We ran r2SCAN on HSE06 geometries on the (V<sub>Zr</sub> + W<sub>Hf</sub>) complex in hafnium zirconium oxide (HfZrO<sub>4</sub>) in Pc, monoclinic (polar orthorhombic phase, Hf and Zr in alternate (001) planes, charge -3, spin 1/2, about C1 symmetry, nucleus: O with 1 W at 1.77 Å and 1 Zr at 2.20 Å, 1.77 Å from the atom with the most spin) and found that its ¹⁷O NQCC is 1.37 MHz and its Voronoi spin population of the atom is -0.016 electrons.
When the (Li<sub>i</sub> + N<sub>O</sub>) complex in beta-Ga<sub>2</sub>O<sub>3</sub> in C2/m, monoclinic (charge +1, spin 1/2, on the O site with 3 Ga at a mean 1.87 Å, about C1 symmetry, nucleus: O with 3 Ga at 1.84 to 1.96 Å, 2.69 Å from the atom with the most spin) is calculated with r2SCAN on HSE06 geometries, the ¹⁷O NQCC is 5.40 MHz and the Voronoi spin population of the atom is 0.059 electrons.
We ran DD-PBE0 on HSE06 geometries on the (W<sub>Hf</sub> + Sc<sub>Hf</sub>) complex in baddeleyite-type HfO<sub>2</sub> (charge 0, spin 1/2, about C1 symmetry, nucleus: O with 1 W at 1.92 Å and 2 Hf at 2.15 to 2.18 Å, 1.92 Å from the atom with the most spin) (remark: the sign means little, as η is near 1) and found that its ¹⁷O NQCC is -2.47 MHz.
We ran DD-PBE0 on HSE06 geometries on the (Li<sub>Zn</sub> + Cu<sub>Zn</sub>) complex in wurtzite ZnO in P6<sub>3</sub>mc, hexagonal (charge -1, spin 1/2, about Cs symmetry, nucleus: O with 3 Zn at 1.95 to 1.96 Å and 1 Cu at 2.00 Å, 2.0 Å from the atom with the most spin) (remark: the sign means little, as η is near 1) and found that its ¹⁷O NQCC is -0.86 MHz.
When the point defect Tc<sub>Si</sub> in alpha-quartz SiO<sub>2</sub> in P3<sub>2</sub>21, trigonal (charge -1, spin 2, about C2 symmetry, nucleus: O with 2 Si at 1.60 to 1.61 Å, 3.98 Å from the atom with the most spin, mean of 2 alike) is calculated with r2SCAN on HSE06 geometries, the ¹⁷O NQCC is -5.05 MHz and the Voronoi spin population of the atom is 0.003 electrons.
When the (O<sub>i</sub> + Ti<sub>In</sub>) complex in bixbyite In<sub>2</sub>O<sub>3</sub> (charge +2, spin 1/2, on the In site with 6 O at a mean 2.19 Å, about C1 symmetry, nucleus: O with 1 O at 1.31 Å, 1 Ti at 2.13 Å and 1 In at 2.27 Å, part of the defect and with the most spin) is calculated with DD-PBE0 on HSE06 geometries (remark: the sign means little, as η is near 1), the ¹⁷O NQCC is -13.0 MHz.
When the point defect V<sub>O</sub> in rutile TiO<sub>2</sub> in P4<sub>2</sub>/mnm, tetragonal (charge 0, spin 1, about C1 symmetry, nucleus: O with 3 Ti at 1.87 to 2.00 Å, 9.32 Å from the atom with the most spin) is calculated with r2SCAN on HSE06 geometries (remark: the sign means little, as η is near 1), the ¹⁷O NQCC is -1.21 MHz.
When the (N<sub>O</sub> + Mg<sub>Al</sub>) complex in corundum (Al<sub>2</sub>O<sub>3</sub>) (charge +3, spin 1/2, about C1 symmetry, nucleus: O with 1 N at 1.35 Å and 3 Al at 1.97 to 2.15 Å, 1.35 Å from the atom with the most spin) is calculated with r2SCAN on HSE06 geometries, the ¹⁷O NQCC is -12.2 MHz and the Voronoi spin population of the atom is 0.099 electrons.
When Tc on Ge's site in rutile GeO2 in P42/mnm (charge 0, spin 3/2, about D2h symmetry, nucleus: O with 2 Ge at 1.86 Å and 1 Tc at 1.98 Å, 1.98 Å from the atom with the most spin, mean of 2 alike) is calculated with r2SCAN on HSE06 geometries, the ¹⁷O NQCC is 6.95 MHz and the Voronoi spin population of the atom is 0.078 electrons.
When the point defect Ni<sub>Zr</sub> in monoclinic ZrO<sub>2</sub> in P2<sub>1</sub>/c, monoclinic (charge -2, spin 1, about C1 symmetry, nucleus: O with 3 Zr at 2.11 to 2.22 Å and 1 Ni at 2.31 Å, 2.31 Å from the atom with the most spin) is calculated with r2SCAN on HSE06 geometries, the ¹⁷O NQCC is -0.74 MHz and the Voronoi spin population of the atom is 0.026 electrons.
When the point defect Fe<sub>Hf</sub> in zircon-type HfSiO<sub>4</sub> (charge -2, spin 2, about D2d symmetry, nucleus: O with 1 Si at 1.60 Å, 1 Hf at 2.15 Å and 1 Fe at 2.16 Å, 2.16 Å from the atom with the most spin, mean of 4 alike) is calculated with r2SCAN on HSE06 geometries (remark: the sign means little, as η is near 1), the ¹⁷O NQCC is -2.55 MHz.
When the point defect Ru<sub>Ti</sub> in tetragonal TiSrO<sub>3</sub> in I4/mcm, tetragonal (charge 0, spin 1, about C1 symmetry, nucleus: O with 1 Ti at 1.92 Å, 1 Ru at 1.99 Å and 2 Sr at 2.66 Å, 1.99 Å from the atom with the most spin) is calculated with r2SCAN on HSE06 geometries (remark: some of the distortion may be the host's own), the ¹⁷O NQCC is -3.95 MHz and the Voronoi spin population of the atom is 0.042 electrons.
When the point defect Hg<sub>Sn</sub> in rutile SnO<sub>2</sub> (charge 0, spin 1, about D2h symmetry, nucleus: O with 2 Sn at 2.04 to 2.05 Å and 1 Hg at 2.17 Å, 2.17 Å from the atom with the most spin, mean of 4 alike) is calculated with r2SCAN on HSE06 geometries, the ¹⁷O NQCC is 8.34 MHz and the Voronoi spin population of the atom is 0.235 electrons.
We ran r2SCAN on HSE06 geometries on the point defect Cr<sub>La</sub> in hexagonal La<sub>2</sub>O<sub>3</sub> (charge -1, spin 2, about C1 symmetry, nucleus: O with 1 Cr at 2.00 Å and 3 La at 2.34 to 2.49 Å, 2.0 Å from the atom with the most spin, mean of 2 alike) and found that its ¹⁷O NQCC is -1.59 MHz and its Voronoi spin population of the atom is 0.050 electrons.
When the point defect Ti<sub>Y</sub> in cubic Y<sub>2</sub>O<sub>3</sub> in Ia-3, cubic (charge +2, spin 1/2, on the Y site with 6 O at a mean 2.28 Å, about C1 symmetry, nucleus: O with 1 Ti at 1.94 Å and 3 Y at 2.41 to 2.51 Å, 2.98 Å from the atom with the most spin) is calculated with r2SCAN on HSE06 geometries, the ¹⁷O NQCC is 2.02 MHz and the Voronoi spin population of the atom is 0.037 electrons.